Calculated properties

Task: estimate the r2SCAN result for an N dangling bond (backed by two Si) with added H near the interface of Si3N4 on the polar faces of GaN (2.5 Å into the amorphous Si3N4 from interface 2, the N face, (000-1), of GaN against Si3N4) (remark: one site in one model; a lower structure may be missing; not checked against measurements).
Answer: energy gained by binding H, relative to interstitial H 1.8 Å into a-Si3N4, for EF at the centre of the GaN gap 0.06 eV and binding energy of H relative to an interstitial H 1.8 Å into the amorphous Si3N4, EF at the conduction-band minimum of GaN (positive = bound) 0.40 eV

Q: What does r2SCAN on HSE06 geometries give for the Nb_Hf–C_O pair in monoclinic HfO2 (charge -2, spin 1/2, on the O site with 4 Hf at a mean 2.20 Å, about C1 symmetry, nucleus: O with 3 Hf at 2.12 to 2.14 Å and 1 Nb at 2.36 Å, 2.36 Å from the atom with the most spin) (remark: in a test radical the isotropic part was over 25% off the all-electron value)?
A: The isotropic hyperfine parameter a for ¹⁷O is -7.65 MHz and the ¹⁷O anisotropic HFCC A_aniso (A∥ = A_iso + 2A_aniso) is -2.05 MHz.